Calculated properties

Q: What does r2SCAN give for Ge13C (I-4m2, no. 119) (biaxially strained by +2% in the (001) plane)?
A: The lowest q = 0 optical phonon frequency ν_opt (minus sign if imaginary) is 52.06 cm-1.

Task: estimate the r2SCAN+D3(BJ) result for WSTe (R3m, no. 160) (biaxially strained by -1% in the (0001) plane).
Answer: lattice strain perpendicular to the (0001) planes 0.581 %

Task: estimate the PBEsol result for WO3 (tungstia) (P21/c, no. 14).
Answer: mean separation ⟨d⟩ between tungsten and its 6 closest neighbors 1.921 Å

Q: What does LDA give for ZrSe5 (Cmcm, no. 63) (remark: doubtful)?
A: The lowest q = 0 optical phonon frequency ν_opt (minus sign if imaginary) is 15.33 cm-1.

Q: What does PBEsol give for ordered SrS0.2Se0.8 (I4/mmm, no. 139) (at a pressure of 4 GPa)?
A: The lowest q = 0 optical phonon frequency ν_opt (minus sign if imaginary) is 41.39 cm-1, the orientationally averaged electronic relative permittivity ε_r,∞ is 5.508, the orientationally averaged refractive index in the long-wavelength limit is 2.347 and the optical anisotropy Δn (n_e − n_o) is -0.003.

Q: What does HSE06 give for Ta6AlSn (Pm-3)?
A: The D(E) averaged from about 0.2 eV below to about 0.2 eV above E_F is 1.108 states/eV per atom.

Q: What does PET-OMat-S+D3(BJ) (machine-learned potential) give for K2Li2MgZnTe4 (Cm, no. 8)?
A: The polycrystalline transverse sound velocity is 1.925 km/s and the Debye temperature from elastic wave velocities is 206.7 K.

Q: What does HSE06 give for Al4TiSnO10 (Amm2, no. 38)?
A: The theoretical band gap E_g is 5.13 eV.

Q: What does GAM give for RbPN2 (Fd-3m, no. 227)?
A: The K_0 is 177 GPa.

Task: estimate the LDA (VWN) result for Au4CuIn (P3m1, no. 156).
Answer: D(E) averaged from about 0.2 eV below to about 0.2 eV above E_F 0.277 states/eV per atom

Task: estimate the r2SCAN+D3(BJ) result for A15 Mo3Sn (Pm-3n, no. 223).
Answer: D(E) averaged from about 0.2 eV below to about 0.2 eV above E_F 0.558 states/eV per atom

Q: What does SOGGA give for KBaSrLa3Ca6 (I4mm, no. 107)?
A: The D(E) averaged from about 0.4 eV below to about 0.4 eV above E_F is 1.425 states/eV per atom and the Ba2SrLa3Ca6–K2SrLa3Ca6 mixing energy (I4mm endmembers as reference) is 15.67 meV atom⁻¹.

Task: estimate the Stillinger-Weber (force field) result for ordered HgS0.5Se0.5 (Pmn21, no. 31).
Answer: Voigt–Reuss–Hill shear modulus 21.31 GPa, Young's modulus (Voigt–Reuss–Hill average) 57.11 GPa, Poisson's ratio from the Hill-averaged bulk and shear moduli 0.340, longitudinal wave velocity of the polycrystalline aggregate 3.313 km/s, polycrystalline transverse sound velocity 1.632 km/s and Debye temperature from elastic wave velocities 182.8 K

Task: estimate the PBEsol+DMFT result for Rh2In2Sn (P-3m1, no. 164) (biaxially strained by -1.5% in the (0001) plane).
Answer: largest lasting magnetic moment of any d shell in the paramagnetic regime 0.041 μB, maximum equal-time d-shell moment 1.127 μB and quasiparticle mass enhancement 1/Z 1.073

Q: What does optB88-vdW give for Y4HfZrN6 (C2/m, no. 12)?
A: The D(E) averaged from about 0.4 eV below to about 0.4 eV above E_F is 0.196 states/eV per atom.

Q: What does r2SCAN+D3(BJ) give for Al6P2As3Sb (P3m1, no. 156)?
A: The effective mass of electrons is 0.39 mₑ.

Task: estimate the vdW-DF result for CaSc2Cu3 (P4/mmm, no. 123).
Answer: D(E) averaged from about 0.2 eV below to about 0.2 eV above E_F 0.832 states/eV per atom

Q: What does HSE12 give for Pd2RhAl3 (P-3m1, no. 164)?
A: The D(E) averaged from about 0.4 eV below to about 0.4 eV above E_F is 0.332 states/eV per atom.

Q: What does r2SCAN+SOC give for V2Al3 (C2/m, no. 12)?
A: The E_f is -0.28 eV atom⁻¹.

Task: estimate the PBEsol result for Cu3Ni2 (C2/m, no. 12) (lattice fixed to that of Mo3Ni2).
Answer: lowest q = 0 optical phonon frequency ν_opt (minus sign if imaginary) 36.88 cm-1

Q: What does r2SCAN give for MgBe3O4 (P63mc)?
A: The κ_l,avg (300 K) is 23.31 W/mK, the lattice contribution to the thermal conductivity normal to the c axis at 300 K is 17.29 W/mK, the κ_ph ∥ c at 300 K is 35.34 W/mK and the isotopically pure lattice thermal conductivity κ_pure at 300 K, averaged over x, y and z is 23.63 W/mK.

Task: estimate the HSE06 result for MgAg2SnSSe3 (Cm).
Answer: average of the 4 shortest interatomic distances from the Sn site 2.516 Å

Q: What does PET-OMAD-S+D3(BJ) (machine-learned potential) give for Ga7As2Sb5 (R3m, no. 160)?
A: The lowest q = 0 optical phonon frequency ν_opt (minus sign if imaginary) is 25.43 cm-1, the κ_l,avg (300 K) is 14.79 W/mK, the lattice contribution to the thermal conductivity normal to the c axis at 300 K is 15.58 W/mK, the κ_ph ∥ c at 300 K is 13.20 W/mK and the isotopically pure lattice thermal conductivity κ_pure at 300 K, averaged over x, y and z is 15.04 W/mK.

Q: What does r2SCAN give for MoCr7 (I4/mmm, no. 139) ((001)-plane biaxial strain: +2%, cell clamped out of plane)?
A: The D(E) averaged from about 0.2 eV below to about 0.2 eV above E_F is 0.636 states/eV per atom, the E(ε) − E(0) is 18.75 meV atom⁻¹ and the direction-averaged in-plane stress σ_ip (positive for tension) is 12.04 GPa.

Task: estimate the MS-PBEl result for CaPt3Al2 (P6/mmm, no. 191) (remark: doubtful).
Answer: D(E) averaged from about 0.4 eV below to about 0.4 eV above E_F 0.258 states/eV per atom

Q: What does r2SCAN give for InGa3S4Te2 (Cm, no. 8)?
A: The mean separation ⟨d⟩ between gallium and its 4 closest neighbors is 2.390 Å and the mean separation ⟨d⟩ between indium and its 4 closest neighbors is 2.574 Å.

Task: estimate the LDA result for Ga3BP4 (P-4m2, no. 115) (biaxially strained by +0.75% in the (001) plane).
Answer: E(ε) − E(0) 1.014 meV atom⁻¹ and direction-averaged in-plane stress σ_ip (positive for tension) 1.282 GPa

Q: What does vdW-DF2 give for Ba2ScAsS3O3 (Fmm2, no. 42)?
A: The volume per atom is 21.1 Å3/atom.

Q: What does PBEsol give for CaMgSi3 (Pmn21, no. 31)?
A: The volume per atom is 22.2 Å3/atom.

Q: What does r2SCAN give for TiPtRhZn (I-4m2, no. 119)?
A: The E_f is -0.89 eV atom⁻¹.

Q: What does PBEsol+DMFT give for TaNb2Pt3 (P4/mmm, no. 123)?
A: The largest lasting magnetic moment of any d shell in the paramagnetic regime is 0.109 μB, the maximum equal-time d-shell moment is 1.724 μB and the quasiparticle mass enhancement 1/Z is 1.055.

Q: What does r2SCAN give for Ba2ScLiO4 (P4/mmm, no. 123) (remark: without LO-TO splitting)?
A: The top zone-centre optical mode is 815 cm-1.